Computed values

Formula & Symmetry & Functional & Mean bond length at the Cl site for 3-fold coordination [Å] \\
\hline
Y$_{2}$Ga$_{2}$ICl$_{7}$ & P1, #1 & rVV10 & 2.866 \\